Computed values

## BaLaBi2Se6 (P21/c)
r2SCAN+rVV10 results
band centre from the valence band top (filled shells, Bi 6s): -10.77 eV
electrons per atom (filled shells, Bi 6p): 2.3
electrons per atom (filled shells, Se 4p): 4.7
band centre from the valence band top (filled shells, Se 4p): -2.65 eV

## tetragonal Br$_5$Cl$_2$Cs$_3$Sn$_2$ (I4/mmm, no. 139)
r2SCAN+rVV10 results
band centre from the valence band top (filled shells, Br 4p): -3.66 eV
electrons per atom (filled shells, Cl 3p): 5.6
band centre from the valence band top (filled shells, Cl 3p): -3.64 eV

## KCu2NbS4 (Ama2)
r2SCAN results
band centre from the valence band top (filled shells, S 3p): -3.08 eV

## orthorhombic CaCuPuSe$_3$ (Cmcm, no. 63)
r2SCAN results
band centre from the valence band top (filled shells, Se 4p): -3.31 eV

## trigonal CdCsI$_6$Y (P312, no. 149)
r2SCAN+rVV10 results
band centre from the valence band top (filled shells, I 5p): -1.10 eV

## monoclinic AuMgSe$_2$Tl (P2/c, no. 13)
r2SCAN+rVV10 results
band centre from the valence band top (filled shells, Se 4p): -2.28 eV

## monoclinic Ba$_2$Na$_3$Se$_6$U (C2/m, no. 12)
r2SCAN+rVV10 results
band centre from the valence band top (filled shells, Se 4p): -1.28 eV

## tetragonal K$_2$Se$_4$TlV (I$\bar{4}$2m, no. 121)
r2SCAN+rVV10 results
band centre from the valence band top (filled shells, V 3d): -1.75 eV
electrons per atom (filled shells, Se 4p): 4.7
band centre from the valence band top (filled shells, Se 4p): -1.54 eV

## triclinic Rb$_2$S$_3$Sn (P$\bar{1}$, no. 2)
r2SCAN+rVV10 results
band centre from the valence band top (filled shells, S 3p): -1.17 eV

## tetragonal Br$_4$CuTl$_2$ (P4/mmm, no. 123)
r2SCAN+U+rVV10 results
band centre from the valence band top (filled shells, Br 4p): -2.01 eV

## monoclinic AmCl$_6$NaRb$_2$ (C2/m, no. 12)
r2SCAN+rVV10 results
band centre from the valence band top (filled shells, Cl 3p): -2.54 eV

## monoclinic Cl$_5$MnPb (C2/c, no. 15)
r2SCAN+U+rVV10 results
band centre from the valence band top (filled shells, Cl 3p): -1.94 eV

## monoclinic Bi$_4$Se$_3$Te$_3$ (Cm, no. 8)
r2SCAN+rVV10 results
band centre from the valence band top (filled shells, Te 5p): -2.26 eV
electrons per atom (filled shells, Se 4p): 4.6
band centre from the valence band top (filled shells, Se 4p): -2.56 eV

## KMgAlSb2 (C2/m)
r2SCAN+rVV10 results
band centre from the valence band top (filled shells, Sb 5p): -1.95 eV

## monoclinic BiKTe$_3$Zn (P2$_1$/m, no. 11)
r2SCAN+rVV10 results
band centre from the valence band top (filled shells, Zn 3d): -6.74 eV
electrons per atom (filled shells, Te 5s): 1.9
band centre from the valence band top (filled shells, Te 5s): -10.34 eV
electrons per atom (filled shells, Te 5p): 4.8
band centre from the valence band top (filled shells, Te 5p): -1.73 eV

## Pb4Po3I2 (C2/m)
r2SCAN+rVV10 results
band centre from the valence band top (filled shells, I 5p): -2.59 eV

## vacancy-ordered double perovskite Br$_6$K$_2$Sn (Fm$\bar{3}$m, no. 225)
r2SCAN+rVV10 results
band centre from the valence band top (filled shells, Br 4p): -1.44 eV

## orthorhombic Ag$_2$LaSbSe$_4$ (Imma, no. 74)
r2SCAN+rVV10 results
band centre from the valence band top (filled shells, Sb 5s): -8.62 eV
electrons per atom (filled shells, Sb 5p): 2.4
electrons per atom (filled shells, Se 4p): 4.6
band centre from the valence band top (filled shells, Se 4p): -2.91 eV

## CsTl2SbBr6 (R3)
r2SCAN+rVV10 results
band centre from the valence band top (filled shells, Sb 5s): -7.48 eV
electrons per atom (filled shells, Sb 5p): 2.1
electrons per atom (filled shells, Br 4p): 5.4
band centre from the valence band top (filled shells, Br 4p): -1.78 eV

## orthorhombic CsCu$_2$S$_4$Ta (Ama2, no. 40)
r2SCAN+rVV10 results
band centre from the valence band top (filled shells, S 3p): -3.13 eV

## chalcopyrite As$_2$MgSn
r2SCAN+rVV10 results
band centre from the valence band top (filled shells, As 4p): -2.08 eV

## Cs6GaSb3 (P21/m)
r2SCAN+rVV10 results
band centre from the valence band top (filled shells, Sb 5s): -7.91 eV
electrons per atom (filled shells, Sb 5p): 4.4
band centre from the valence band top (filled shells, Sb 5p): -0.89 eV

## monoclinic KNa$_3$Te$_6$Th$_2$ (C2/m, no. 12)
r2SCAN+rVV10 results
band centre from the valence band top (filled shells, Te 5s): -9.86 eV
electrons per atom (filled shells, Te 5p): 4.7
band centre from the valence band top (filled shells, Te 5p): -1.43 eV

## monoclinic Ce1 Cl6 Cs1 Rb2 (P2<sub>1</sub>/c, No. 14)
r2SCAN+U results
band centre from the valence band top (filled shells, Ce 4f): -0.23 eV
electrons per atom (filled shells, Cl 3p): 5.6
band centre from the valence band top (filled shells, Cl 3p): -2.90 eV

## Sn5S2I6 (C2/m)
r2SCAN+rVV10 results
band centre from the valence band top (filled shells, I 5p): -2.19 eV

## rhombohedral CdInSbTe (R3m, no. 160)
r2SCAN+rVV10 results
band centre from the valence band top (filled shells, Te 5p): -2.49 eV

## triclinic Au$_2$BaSSe$_3$Si (P1, no. 1)
r2SCAN+rVV10 results
band centre from the valence band top (filled shells, Se 4p): -3.49 eV
electrons per atom (filled shells, S 3p): 4.8
band centre from the valence band top (filled shells, S 3p): -3.88 eV

## monoclinic Cs$_3$InS$_3$ (C2/m, no. 12)
r2SCAN+rVV10 results
band centre from the valence band top (filled shells, S 3p): -0.82 eV

## Tl3TbTm2Se6 (C2/m)
r2SCAN+rVV10 results
band centre from the valence band top (filled shells, Se 4p): -2.77 eV

## NiSb2Se4 (C2/m)
r2SCAN+rVV10 results
band centre from the valence band top (filled shells, Se 4p): -3.18 eV

## trechmannite (AgAsS$_2$)
r2SCAN results
band centre from the valence band top (filled shells, S 3p): -3.09 eV

## RbInVBr6 (P-31c)
r2SCAN+U+rVV10 results
band centre from the valence band top (filled shells, V 3d): -0.76 eV
electrons per atom (filled shells, Br 4p): 5.5
band centre from the valence band top (filled shells, Br 4p): -2.74 eV